DFT results

crystal, space group, case, functional, result
cubic GaSb, F-43m, "substitutional O on the Sb site at the Sb-core 90° Shockley partial, Burgers vector 1/6⟨112⟩, line along ⟨110⟩, glide plane (111), core structure: glide set, with the double-period reconstruction, one defect per 17.3 Å of line", r2SCAN, "d_min(O–X) in bulk, X = any neighboring atom, charge state -1 1.96 angstrom; Löwdin charge of O in the bulk, charge state -1 -0.68 e"
cubic SiC, F-43m, "O interstitial at the C-core 90° Shockley partial dislocation, Burgers vector 1/6⟨112⟩, line along ⟨110⟩, glide plane (111), core structure: glide set, with the double-period reconstruction, one defect per 12.3 Å of line", r2SCAN, "shortest bond length of O at the dislocation core in the +2 charge state 1.74 angstrom; Löwdin atomic charge of O at the dislocation core (defect charge state +2) -0.72 e; distance from the dislocation core center to the most stable site, q = +2 2.8 angstrom; ΔV/V (Voronoi) of its most favorable site in the clean core (q = +2) 0.6 %"